Simulation summary

Q: What does r²SCAN+rVV10 give for the reaction Zn* + F* + Hdmae(g) → Zn(dmae)* + HF(g) (dmae = 2-dimethylaminoethoxide) at a top Zn atom (originally bonded to 4 F and 1 O) on fluorinated wurtzite ZnO (10-10) surface with an F coverage of 11.9 nm⁻² (in-plane supercell area: 1.34 nm2) (remark: not checked against measurements; the surface is metastable, as it has a lower form)?
A: The energy of reaction for ligand uptake is -0.98 eV.